At the r2SCAN+rVV10 level, a free-standing (201) slab of antipolar orthorhombic (Pbca) ZrO₂ with 5 cation layers (bare slab, Miller indices for a 10.1 × 5.3 × 5.1 Å cell) (remark: not checked against measurements; it may have no barrier to the lower form; only metastable) shows a cation interlayer distance d_1,2, counted from the higher-vacuum-level face of 1.390 angstrom, a cation interlayer distance d_2,3, counted from the higher-vacuum-level face of 2.022 angstrom, a cation interlayer distance d_3,4, counted from the higher-vacuum-level face of 1.737 angstrom and a cation interlayer distance d_4,5, counted from the higher-vacuum-level face of 1.700 angstrom. At the r2SCAN+rVV10 level, an unsupported 5-cation-layer HfO₂ (111) slab cleaved from the cubic Fm-3m phase (at -1.5% biaxial strain, bare, held to its symmetry) (remark: not checked against measurements; keeps its phase only while its symmetry is held) shows a d_1,2 (cation layers numbered from the surface, mean of both surfaces) of 2.920 angstrom and a d_2,3 (cation layers numbered from the surface, mean of both surfaces) of 2.972 angstrom.